{"formula": "beta-Ga2O3", "sg": "#12", "case": "C-vacancy pair (C_O–V_O), charge -2, on the O site with 3 Ga at 1.84 to 1.94 Å and the O site with 4 Ga at 1.87 to 2.07 Å, atom: C with 4 Ga at 1.87 to 1.96 Å, part of the defect", "xc": "r2SCAN ΔSCF", "remark": "such values missed their lab check; less sure, as charge may have moved towards the hole", "C 1s XPS chemical shift vs. interstitial C (q = +4) [eV]": -11.65, "C 1s XPS shift due to final-state effects (referenced to interstitial carbon in the +4 charge state) [eV]": -1.34}
{"formula": "single gas-phase pair of neutral Ca and As atoms", "case": "lowest state found, E(AB) − E(A) − E(B)", "xc": "scalar-relativistic ωB97M-V", "remark": "not checked against measurements", "E_int at R = 1.8 Å [eV]": 4.317, "E_int at R = 2 Å [eV]": 1.374, "E_int at R = 2.2 Å [eV]": 0.099, "E_int at R = 2.4 Å [eV]": -0.700}
{"formula": "β-Si3N4", "case": "substitutional vanadium on the Si site, charge-state-specific ground-state geometry", "xc": "DFT (r2SCAN)", "remark": "not checked against measurements", "lowest of the three principal elastic dipole components, charge +1, Fermi level pinned to the VBM (positive = lattice dilation) [eV]": 4.6, "second-largest principal value of the elastic dipole tensor P_ij at q = +1 with the Fermi level at the valence band edge (positive sign for expansion) [eV]": 6.8, "highest principal component of the elastic dipole tensor, P_max (charge state +1, Fermi level at the valence band maximum, positive for expansion of the host) [eV]": 8.0}
{"formula": "gaseous CrH2", "case": "name: chromium dihydride", "xc": "CCSD(T)//ωB97X-D3(BJ)", "remark": "not checked against measurements", "vertical IP [eV]": 8.78, "adiabatic IP (cation undergoes rearrangement) [eV]": 6.35, "vertical first electron affinity [eV]": 0.54, "adiabatic electron affinity (AEA) [eV]": 1.29, "anion vertical detachment energy [eV]": 1.60}
{"formula": "unsupported 8-cation-layer (011) slab cleaved from ferroelectric o-ZrO2 (Pca21)", "case": "polar c axis, coverage of 1 NH3 per 38 Å² on each face", "xc": "r2SCAN+rVV10", "remark": "not checked against measurements; only metastable; rough", "singlet-to-triplet excitation energy [eV]": 4.1}
{"formula": "Mo(C6H6)2 on Mo(111)", "xc": "r2SCAN+rVV10//rev-vdW-DF2", "remark": "the same calculation in rev-vdW-DF2 missed its lab check on binding energies", "Gibbs adsorption energy within the harmonic approximation at 200 °C and 10 Pa [eV]": -0.58, "Gibbs adsorption energy within the harmonic approximation at 300 °C and 10 Pa [eV]": -0.32, "Gibbs adsorption energy within the harmonic approximation at 400 °C and 10 Pa [eV]": -0.07}
{"formula": "clean (110) surface of RuAl", "case": "surface Ru atom (bonded to 6 Al and 4 Ru, and to C and Si of the adsorbate; 0.2 Å above the adsorbate-free surface's top heavy atom) beside reacted SiHMe3 (split into C2H6Si (on Ru), H (on Ru) and CH3 (on Ru)), θ = 1.00 nm⁻²", "xc": "r2SCAN ΔSCF on r2SCAN+rVV10 geometries", "remark": "its lab check passed, but had no case like this; other products may be lower", "binding energy offset of the ruthenium 3d5/2 photoemission peak from the substrate's own peak [eV]": 0.43, "Ru 3d5/2 CLS in the initial-state approximation, relative to the substrate peak [eV]": 0.41, "final-state (screening) contribution to the Ru 3d5/2 binding energy shift from the substrate line [eV]": 0.02}
{"formula": "As substituting for one Si atom in the outermost atomic layer of Si-terminated IrSi(011)", "case": "axis convention b < a < c", "xc": "r2SCAN+rVV10 on rescaled rev-vdW-DF2 geometries", "remark": "the same calculation in rev-vdW-DF2 missed its lab check on pure metals", "reaction energy of As-for-Si substitution by AsH3 gas, with 3/2 H2(g) and solid Si as by-products [eV]": -0.63}
{"formula": "ionizing electron collision that splits a free VCl molecule to give Cl + V⁺ + 2e", "xc": "PBE0-D3(BJ)//ωB97X-D3(BJ)", "remark": "not checked against measurements", "thermochemical reaction threshold ΔE(0 K) [eV]": 11.04}
{"formula": "reaction Al(CH3CH(CH2)CH3)2(EtCp)* → Al(CH3CH(CH2)CH3)2* + (EtCp)* on Al/Ir-terminated IrAl(110)", "xc": "harmonic transition-state theory on RPBE//rev-vdW-DF2", "remark": "no saddle was found on the path", "log10 of the forward rate coefficient in s⁻¹ at 200 °C": 13.0, "log10 of the forward rate coefficient in s⁻¹ at 300 °C": 13.1, "log10 of the forward rate coefficient in s⁻¹ at 400 °C": 13.1, "log10 of the reverse rate constant in s⁻¹ at 300 °C, per site at unit coverages": 7.4, "log10 of the reaction probability per incident gas molecule at 300 °C": -4.1}
{"formula": "wurtzite BeO", "sg": "P63mc", "case": "H on O's site, charge -1, H relaxed off the site, like an interstitial beside a vacancy, no free-carrier scattering, 1e20 defects/cm³, averaged over directions", "xc": "PBEsol (partly with r2SCAN force constants) + T-matrix and Boltzmann transport", "remark": "the same calculation in r2SCAN missed its lab check on dopants that give free carriers", "κ_L (300 K, defect mass perturbation only) [W/m·K]": 296}
{"formula": "amorphous In-Zn oxide (In:Zn = 1:1)", "case": "Zn atom (bonded to 5 O at 1.98 to 2.32 Å), defect-free, quenched sample 1", "xc": "r2SCAN with semicore states", "remark": "such values missed their lab check; a learned potential made the glass", "⁶⁷Zn quadrupole coupling constant (C_Q) [MHz]": 35.4}
{"formula": "gas-phase ligand exchange Ti(N(CH3)2)4 + Al(CH3)3 → Ti(N(CH3)2)3(CH3) + Al(N(CH3)2)(CH3)2", "xc": "transition-state theory with Eckart tunneling on PBE0-D3(BJ)//ωB97X-D3(BJ)", "remark": "not checked against measurements; overstated, as the saddle lies below the reactants", "log10 k_HPL at 100 °C (k in cm³/molecule/s)": -17.4, "log10 k_HPL at 200 °C (k in cm³/molecule/s)": -17.1, "log10 k_HPL at 300 °C (k in cm³/molecule/s)": -16.8, "log10 k_HPL at 400 °C (k in cm³/molecule/s)": -16.6}
{"formula": "underdense amorphous InGaZnO4 of density 5.53 g/cm³", "case": "O atom (bonded to 2 In and 1 Ga; 2.82 Å from the defect) at an O vacancy (charge 0; the missing O was bonded to 2 In and 1 Ga; nearest metals In at 1.5 Å, In at 2.0 Å, Ga at 2.9 Å, Ga at 3.2 Å and In at 3.2 Å)", "xc": "LAK on r2SCAN geometries", "remark": "such values missed their lab check; a learned potential made the glass", "¹⁷O quadrupole coupling constant (C_Q) [MHz]": 4.00}
{"formula": "zinc-blende BN", "case": "native B interstitial, charge 0, spin 1/2, about C2v symmetry, nucleus: B with 4 N at 1.52 to 1.57 Å, 3.55 Å from the atom with the most spin, mean of 4 alike", "xc": "hybrid DFT (HSE06)", "C_Q(¹¹B) [MHz]": 0.26, "asymmetry parameter of the electric-field-gradient (EFG) tensor": 0.58, "Voronoi atomic spin population ρ [electrons]": 0.005, "s-orbital spin population in the atom's PAW sphere [electrons]": 0.001, "spin-up minus spin-down p occupation in the atom's PAW sphere [electrons]": 0.003}
{"formula": "CH3C(C)NH2* dissociation to CH3C(C)NH* + H* at the (111) surface of rhodium", "xc": "rev-vdW-DF2", "remark": "not checked against measurements", "reaction energy with each species adsorbed separately [eV]": 0.20}
{"formula": "exit-channel complex of the protolysis Ir(CH2CHCH2)(CO)3(g) + CH3OH(g) → Ir(CH3O)(CO)3(g) + CH3CHCH2(g)", "case": "multiplicity: singlet", "xc": "ωB97X-D3(BJ)", "entropy change from the isolated reactants at 298 K and 1 bar [J/(mol K)]": -165.0, "Hirshfeld partial charge summed over the first reactant's atoms [e]": 0.24}
{"formula": "aqueous-phase reaction of F⁻ with the gallium silicate model cluster Si(OH)3–OGa(OH)2(H2O) that breaks the Si–O bond", "case": "3 additional explicit H₂O, etchant at 1 mol L⁻¹, associative reaction path", "xc": "ωB97M-V/SMD//B3LYP-D4", "remark": "this method missed its lab check; the change with temperature is unreliable; a lower path may exist; the metal has fewer neighbors than in many solids, so may react far more easily than its film; the metal may hold too few waters; forms with a further bridge, which can be much lower, were left out", "Gibbs free energy barrier at 80 °C (largest rise from the reactants or any preceding minimum) [kJ/mol]": 68.3, "log₁₀(k_TST/s⁻¹) per bond (80 °C, [etchant] = 1 M)": 2.8}
{"formula": "gaseous RuCp(allyl)(CO)", "xc": "PBE0-D3(BJ)", "molecular dipole [D]": 2.67, "HOMO level [eV]": -6.33, "calculated HOMO–LUMO gap [eV]": 5.99, "zero-point correction [kJ/mol]": 434.1, "standard entropy S° at 298 K [J/(mol K)]": 415, "harmonic frequency of the mode with the highest IR intensity [cm^-1]": 2061}
{"formula": "gas-phase reaction SnH3(NHMe) → SnH4 + HN=CH2", "xc": "CCSD(T)//PBE0-D3(BJ)", "remark": "not checked against measurements", "ΔH_rxn at 298 K [kJ/mol]": 88.9}
{"formula": "gas-phase reaction InMe2(SiCl3) → InMe2 + SiCl3", "xc": "a collision-limit estimate on ωB97M(2)//PBE0-D3(BJ)", "remark": "not checked against measurements", "upper limit of log10 k∞ (k∞ in s⁻¹) at 200 °C": -12.3, "upper limit of log10 k∞ (k∞ in s⁻¹) at 300 °C": -6.9, "upper limit of log10 k∞ (k∞ in s⁻¹) at 400 °C": -3.1}
{"formula": "amorphous In-Ga-Zn-O (In:Ga:Zn = 2:1:1)", "case": "O atom (bonded to 1 In, 1 Ga and 1 Zn at 1.80 to 2.12 Å), quenched sample no. 6, free of defects", "xc": "DFT (r2SCAN)", "remark": "such values missed their lab check; a learned potential made the glass", "¹⁷O quadrupole coupling constant (C_Q) [MHz]": 5.22, "EFG tensor asymmetry": 0.23}
{"formula": "gas-phase ligand exchange between NbI5 and Si2H6 to form NbHI4 and SiH3SiH2I", "xc": "PW6B95-D3(BJ)//ωB97X-D3(BJ)", "remark": "not checked against measurements", "Δ_rH(298 K) [kJ/mol]": 12.4}
{"formula": "SiO2 on Si(001) (model 3)", "case": "Si atom (bonded to 1 H at 1.69 Å and 4 Si at 2.34 to 2.49 Å; bonded to the added H; 7.8 Å into the Si from the interface) at interstitial H (charge -1; 8.9 Å into the Si from the interface) in a stack", "xc": "hybrid DFT (HSE06)", "remark": "one small model of the interface", "silicon partial atomic charge (IAO scheme, ground state) [e]": 0.08}
{"formula": "the gas-phase reaction MoOBr2 → MoBr2 + O", "xc": "r2SCAN+rVV10//PBE0-D3(BJ)", "remark": "not checked against measurements", "Δ_rH(298 K) [kJ/mol]": 660.7}
{"formula": "Ru grown pseudomorphically on the clean (100) surface of cubic TaN", "xc": "r2SCAN+rVV10", "remark": "this method missed its lab check on wetting; includes a change of the substrate itself; a form with a torn or sheared substrate is lower; a soft, vacancy-free slab, unlike the real crystal; the slab's layers can slide, which moves energies by 0.2 eV", "formation energy per atom of monolayer 3 relative to the unstrained bulk metal [eV]": 0.21}
{"formula": "glassy SiO2", "case": "reaction Si-O + NH3 → Si-NH2 + H-O of one molecule with one Si-O bond, one bond chosen as representative, 1.63 Å long, coordination 4 O at the attacked Si and 2 Si at the leaving O, angle at that O 126°", "xc": "r2SCAN+rVV10", "remark": "barely checked against measurements; a learned potential made the glass; probably about 0.2 eV too low, to judge by coupled cluster on molecules", "relative TS energy ΔE_TS (w.r.t. the gas-phase reactant and guest-free glass) [eV]": 1.68}
{"formula": "H transfer from adsorbed CHNH to the Mo/Si-terminated tetragonal MoSi2(110) surface to give HCN* and H*", "xc": "RPBE//rev-vdW-DF2", "E_a from the adsorbed reactant [eV]": 1.32}
{"formula": "hydroxylated HfO2 (monoclinic) (-111), 2.3 terminal + 2.3 bridging OH/nm^2", "case": "reaction O-H* + O-MoO2Cl* → (O)2MoO2* + HCl (later ligand exchange; following O-H* + MoO2Cl2 → O-MoO2Cl* + HCl; the grafted Mo is bonded to two O of the surface), A = 1.31 nm² per surface cell", "xc": "r2SCAN+rVV10", "length of the newly formed Mo-O bond in the product [Å]": 2.63}
{"formula": "amorphous In-Ga-Zn-O (In:Ga:Zn = 1:3:2)", "case": "In atom (bonded to 5 O at 2.08 to 2.26 Å), quenched sample no. 1, free of defects", "xc": "r2SCAN with semicore states", "remark": "such values missed their lab check, which had only other elements; a learned potential made the glass", "C_Q(¹¹⁵In) [MHz]": -306}
{"formula": "amorphous In-Ga oxide (In:Ga = 1:1)", "case": "O atom (of a hydroxyl; neighbours In at 2.18 Å (which has 6 O), In at 2.22 Å (6 O), In at 2.38 Å (7 O); H at 0.980 Å; 0.98 Å from the defect) at interstitial H (charge +1; as a hydroxyl; nearest metals In at 2.6 Å, In at 2.7 Å, In at 2.7 Å, In at 3.0 Å and Ga at 3.0 Å)", "xc": "DFT (r2SCAN)", "remark": "such values missed their lab check; a learned potential made the glass; includes a lasting rearrangement of the glass", "¹⁷O quadrupole coupling constant (C_Q) [MHz]": -5.42, "EFG tensor asymmetry": 0.25}
{"formula": "amorphous InZnO_x (In/Zn = 2/1)", "case": "O atom (bonded to 3 In and 1 Zn; 3.26 Å from the defect) at an O vacancy (charge +2; the missing O was bonded to 3 In; nearest metals In at 2.2 Å, In at 2.4 Å, In at 2.6 Å, In at 3.2 Å and Zn at 3.3 Å)", "xc": "DFT (r2SCAN)", "remark": "such values missed their lab check; a learned potential made the glass; the sign means little, as η is near 1", "¹⁷O quadrupole coupling constant (C_Q) [MHz]": -1.69, "EFG tensor asymmetry": 0.98}